According to HSE06 at r²SCAN's lattice, a gallium atom occupying a silicon lattice site next to silicon on the carbon site in 4H-SiC (P63mc, #186) (4H polytype, charge 0, Cs symmetry, local vibrational mode: the 2nd highest of 2, in a phonon gap) (remark: its lab check passed, but had no case like this) has a harmonic frequency of 663 cm⁻¹.